DFT results

According to rev-vdW-DF2, CCHCHCCHO on the (111) surface of iridium has a smallest bond length between C of the adsorbate and Ir of the surface of 2.00 Å, a smallest bond length between O of the adsorbate and Ir of the surface of 2.11 Å, a longest C-C bond length in the adsorbate of 1.50 Å, a longest C–H bond in the adsorbed species of 1.10 Å and a d_C–O of the adsorbed species of 1.27 Å.